Calculated properties

Formula	Space group	System	Method	Remark	Result
cubic Bi1 In1 Ir1	F-43m, no. 216	Sb-on-Bi substitution (Sb_Bi), site fraction 1/8	DFT-LDA	-	substitution energy -0.49 eV
(001) bct In surface	-	thickness t = 11.4 Å	DFT (PBE)	doubtful	electronic density of states near the Fermi level (within about 0.2 eV) 0.629 states/eV per atom
rhombohedral Al3 Ga4 O12 Sc1	R3, no. 146	-	DFT (PBEsol)	-	hole effective mass (harmonic mean over directions) 1.937 m_e; ΔH_mix relative to AlGaO3 (R-3) and ScGaO3 (R-3) 20.64 meV per atom
monoclinic Nb1 Se4 W1	Cm, no. 8	2D sheet, 2-layer stack	PBE+D3(BJ)	-	vacuum work function 5.41 eV
tetragonal I4 La1 O4 Y3	I4mm, no. 107	-	SevenNet-l3i5+D3(BJ) (machine-learned potential)	-	K_0 31 GPa
Ca10ZnCdO12	C2/m	-	DFT (r2SCAN)	-	electron band mass 0.45 m_e
Cl3 Cr1	-	2D sheet	DFT (PBE)	-	theoretical band-gap energy 1.90 eV
(110) orthorhombic ordered Zr0.5Ti0.5Si2 surface	F222, no. 22	thickness t = 8.5 Å	DFT (PBEsol)	-	mean nearest-neighbor separation 2.539 Å; geometric slab thickness excluding atomic radii 7.584 Å; smallest interatomic separation 2.458 Å